Task: estimate the r²SCAN result for Pt solute at the Σ13 (510)/[001] symmetrical tilt grain boundary of bcc Mo (one solute per 0.76 nm² of boundary area) (remark: this method missed its lab check).
Answer: segregation energy from a substitutional site in bulk Mo (negative if bound) (most stable site) -1.01 eV